According to r2SCAN+rVV10, Hf5Ba5Ge2S19 (space group P21) has a magnetic moment per atom of 0.00 Bohr magnetons per atom. At the r2SCAN level, Hg2Fr (space group Imma) shows a magnetic moment per atom of 0.00 Bohr magnetons per atom.